DFT results

Crystal	Symmetry	System	Theory	Remark	Result
SrMgAl4 intermetallic	P6/mmm	uniaxially strained by -1% along [11-20]	HISS	without LO-TO splitting	maximum zone-center phonon frequency (no LO-TO splitting) 361 cm-1
GaAl3P2As2	R3m	-	r²SCAN	-	cell volume per atom 21.6 Å3/atom
YCu3Sb2	P-3m1	-	r²SCAN	-	cell volume per atom 19.1 Å3/atom
lead cadmium zinc selenide PbCd2ZnSe4	Pm	-	B1WC	-	computed Eg 1.35 eV
Tl2PtBr5Cl	I4mm	-	PET-OMAD-S (machine-learned potential)	-	cell volume per atom 28.3 Å3/atom
NaSnAlF6	P1	-	PBEsol	-	transverse wave speed cT in a polycrystalline solid 1.814 km/s; Debye characteristic temperature from elastic data 246.8 K
Pb5S2Se2Te	R3m	-	MACE-MPA-0 (machine-learned potential)	-	cell volume per atom 30.0 Å3/atom
ZrTi3S8	R-3m	-	PBEsol	-	compression modulus 50 GPa
In5P2As3	I-4m2	-	PBEsol	-	elastic modulus C44 37.72 GPa; Poisson's ratio (Hill) 0.294; hardness (Vickers, empirical estimate) 4.291 GPa; polycrystalline longitudinal sound velocity 4.296 km/s; transverse wave speed cT in a polycrystalline solid 2.319 km/s; Debye characteristic temperature from elastic data 256.7 K
InAl4P3As2	R3m	P = 1.5 GPa	r²SCAN	-	a 3.965 Å; lattice parameter c 48.59 Å; D_calc 3.504 g/cm^3; mean distance to the closest neighbouring atom 2.388 Å; shortest bond length from In to its first coordination sphere 2.485 Å; longest In bond length in the first coordination shell 2.612 Å
Al5Bi2As2Sb	R3m	-	PET-OMAD-S (machine-learned potential)	-	compression modulus 51 GPa
hafnium zirconium titanium nitride HfZrTiN2	R3m	-	PBEsol	-	intrinsic resistivity at 300 K 50.3 μΩ-cm
HfTiTa8Mo2 intermetallic	P-1	-	PBEsol	-	computed Eg 0.00 eV
sodium zinc chloride NaZnCl3	Cmc2_1	-	r2SCAN+D3(BJ)	-	computed minimum vertical band gap 4.812 eV
AlPSe3	C2/m	-	r2SCAN+rVV10	doubtful: it includes the strain energy of another functional's geometry	E_f -0.43 eV per atom
zirconium titanium carbide ZrTiC2	P-3m1	-	AM05	-	cell volume per atom 11.2 Å3/atom